At the HSE06 hybrid DFT level, an interstitial O2 molecule in amorphous In-Ga-Zn oxide (In:Ga:Zn = 5:1:3) (at a site beside a void where it rests at charge 0 as a triplet O2 molecule, with O bonded to Zn at 2.47 Å, In at 2.64 Å, and O bonded to Zn at 2.40 Å, Fermi level at the conduction band minimum, against O2 gas) (remark: a learned potential made the glass; not checked against measurements, and a related check on crystals missed; without dispersion; one site in one model; includes a lasting rearrangement of the glass) shows a formation energy in charge state -1 of 0.85 eV.